Simulation summary

- TiO2(B) in C2/m, (100) surface, 11.6 Å film: DFT-r2SCAN (remark: doubtful: the cell's symmetry or starting geometry may have kept it from a lower structure) E_surf 1.64 J/m² [experimental value: TiO2 (rutile, P42/mnm): mean surface energy = 2.2 J/m² (anhydrous surface)]
- tantalum tin selenide (TaSn₃Se₈) in C2/m, No. 12, two-dimensional crystal, 1 layer thick: rev-vdW-DF2 WF 5.82 eV
- schafarzikite-type NiSb₂O₄: PBE+U (remark: not the ground state) highest spin magnetic moment among all atomic sites 1.765 μB
- niobium tungsten sulfide (NbWS₄) in Cm, No. 8, two-dimensional crystal, 1 layer thick: r²SCAN+rVV10 WF 6.07 eV